{"formula": "one Pt atom on free-standing monolayer 1T-PtSe2 with one Pt vacancy", "xc": "r²SCAN+rVV10", "remark": "not checked against measurements; a trap on the path costs more to leave; from below, a trap on the path costs more to leave", "barrier to pass through the sheet from where it lands (from above) [eV]": 0.04, "barrier to pass through the sheet from where it lands (from below) [eV]": 2.49}
{"formula": "isolated Sb atom on a suspended pristine 1T-HfSe2 monolayer", "xc": "RPBE on r²SCAN+rVV10 geometries", "remark": "not checked against measurements; may not be converged", "barrier to pass through the sheet from where it lands [eV]": 2.31}